Calculated properties

Ti₂Pd₃ (Cmcm)
functional: r²SCAN
d_NN(Ti–Pd): 2.61 Å

C₅H₆ClNO₄S₂ (P2₁/c)
functional: r2SCAN+rVV10
d_NN(H–N): 1.03 Å
d_NN(C–H): 1.09 Å
d_NN(C–O): 1.19 Å
d_NN(C–S): 1.76 Å
d_NN(C–Cl): 1.78 Å

PdAgZn₄ (C2/m)
functional: r²SCAN
Zn–Zn nearest-neighbor distance: 2.59 Å
d_NN(Pd–Zn): 2.63 Å
d_NN(Ag–Zn): 2.70 Å

V6W3Mo (P21/m)
functional: r²SCAN
d_NN(V–Mo): 2.61 Å
d_NN(V–W): 2.61 Å
V–V nearest-neighbor distance: 2.63 Å

Mg₅Rh₆Zn (Immm)
functional: r²SCAN
d_NN(Rh–Zn): 2.61 Å
d_NN(Mg–Rh): 2.64 Å

Y₂HfNiCu₂Al₃ (Amm2)
functional: r²SCAN
d_NN(Ni–Al): 2.50 Å
d_NN(Cu–Al): 2.59 Å
d_NN(Hf–Ni): 2.65 Å
d_NN(Y–Ni): 2.88 Å

Ag₄Au₄In (I4/mmm)
functional: r²SCAN
Ag–Ag nearest-neighbor distance: 2.90 Å
Au–Au nearest-neighbor distance: 2.90 Å
d_NN(Au–In): 2.94 Å

Hf2MnCo2Al5 (P4/mbm)
functional: r²SCAN
d_NN(Co–Al): 2.44 Å
d_NN(Hf–Co): 2.57 Å
d_NN(Mn–Al): 2.76 Å

Ca₃Cu₅Ga₆ (Pmmn)
functional: r²SCAN
d_NN(Cu–Ga): 2.49 Å
d_NN(Ca–Cu): 2.93 Å

YPd5Ge (P4/mmm)
functional: r²SCAN
d_NN(Pd–Ge): 2.50 Å
d_NN(Y–Pd): 2.86 Å

Zr₄CrBi₂ (I4/mcm)
functional: r²SCAN
d_NN(Zr–Cr): 2.73 Å
d_NN(Zr–Bi): 3.05 Å

Sr₃Sn₄Bi (I4/mcm)
functional: r²SCAN
Sn–Sn nearest-neighbor distance: 2.98 Å
d_NN(Sr–Bi): 3.22 Å